Calculated properties

Formula  Symmetry  System  Method  Remark  Classical capture barrier from the configuration-coordinate curves (electron capture at charge -2) [eV]  Marcus capture barrier (electron capture at charge -2) [eV]
alpha-quartz SiO2  P3221  C on O's site next to interstitial Cu, net spin 1 μB at charge -2 and 0 μB at charge -3, in a metastable form at charge -3  DD-r²SCAN  one charge is never the lowest (negative U); an unsure charge correction; such barriers missed their lab check, and real ones can be far lower  0.04  0.02